Compound; Theory; Shortest bond from adsorbate Br to surface Mo [Å]; Longest C-Si bond length within the adsorbate [Å]; Si-Br bond length within the adsorbate [Å]
SiBr(CH3)3/Mo(110); rev-vdW-DF2; 2.79; 1.87; 2.40